Within DFT (r2SCAN), Sc10PdAg3 (P63/mmc) is found to have an interband ε_2 at 0.5 eV of 58, an interband ε_2 at 0.75 eV of 49, an interband ε_2 at 1 eV of 36, an interband ε_2 at 1.25 eV of 28, an interband ε_2 at 1.5 eV of 28 and an interband ε_2 at 2 eV of 19.

Within DFT (r2SCAN), SrRh2GeAs (I4mm) is found to have an interband ε_2 at 0.5 eV of 30, an interband ε_2 at 0.75 eV of 25, an interband ε_2 at 1 eV of 24, an interband ε_2 at 1.25 eV of 17, an interband ε_2 at 1.5 eV of 14 and an interband ε_2 at 2 eV of 19.

Ta2Rh3Pt3 (Pmmm) was studied in DFT (r2SCAN), where its interband ε_2 at 0.5 eV equals 25, its interband ε_2 at 0.75 eV equals 35, its interband ε_2 at 1 eV equals 48, its interband ε_2 at 1.25 eV equals 37, its interband ε_2 at 1.5 eV equals 23 and its interband ε_2 at 2 eV equals 36.

Within DFT (r2SCAN), La3Zn2Ga4 (C2/m) is found to have an interband ε_2 at 0.5 eV of 63, an interband ε_2 at 0.75 eV of 42, an interband ε_2 at 1 eV of 24, an interband ε_2 at 1.25 eV of 20, an interband ε_2 at 1.5 eV of 15 and an interband ε_2 at 2 eV of 16.

Within DFT (r2SCAN), Y2PdAu3Ga4 (P-4m2) is found to have an interband ε_2 at 0.5 eV of 69, an interband ε_2 at 0.75 eV of 38, an interband ε_2 at 1 eV of 26, an interband ε_2 at 1.25 eV of 20, an interband ε_2 at 1.5 eV of 19 and an interband ε_2 at 2 eV of 14.

La3Au2As4 (C2/m) was studied in r2SCAN+rVV10, where its interband ε_2 at 3 eV equals 13 and its interband ε_2 at 5 eV equals 8.0.

ZrAgAu2 (Pmmn) was studied in DFT (r2SCAN), where its interband ε_2 at 3 eV equals 7.5 and its interband ε_2 at 5 eV equals 12.

Within DFT (r2SCAN), ZnIn2 (Fm-3m) is found to have an interband ε_2 at 0.5 eV of 20, an interband ε_2 at 0.75 eV of 16, an interband ε_2 at 1 eV of 23, an interband ε_2 at 1.25 eV of 62, an interband ε_2 at 1.5 eV of 71 and an interband ε_2 at 2 eV of 17.

Hf4In3 (P6/mmm) was studied in DFT (r2SCAN), where its interband ε_2 at 3 eV equals 14 and its interband ε_2 at 5 eV equals 15.

LaPd2Al (Pnma) was studied in DFT (r2SCAN), where its interband ε_2 at 0.5 eV equals 69, its interband ε_2 at 0.75 eV equals 43, its interband ε_2 at 1 eV equals 38, its interband ε_2 at 1.25 eV equals 26, its interband ε_2 at 1.5 eV equals 27 and its interband ε_2 at 2 eV equals 19.

Within DFT (r2SCAN), RhPtGaAl (P4mm) is found to have an interband ε_2 at 3 eV of 9.7 and an interband ε_2 at 5 eV of 6.4.

Within DFT (r2SCAN), Sc5Mg2Ni2Cu (P4/mbm) is found to have an interband ε_2 at 3 eV of 9.5 and an interband ε_2 at 5 eV of 6.7.